Task: estimate the vdW-DF3-opt1 result for the (110) surface of MgRh2In (Fm-3m) (8.9 Å film) (remark: doubtful).
Answer: mean density of states in a window of roughly ±0.2 eV centred on EF 0.554 states/eV per atom

Q: What does MS-PBEl give for a 2D form of HfZrS2Te2 (C2/m) (number of layers: 1)?
A: The mean density of states in a window of roughly ±0.2 eV centred on EF is 0.122 states/eV per atom.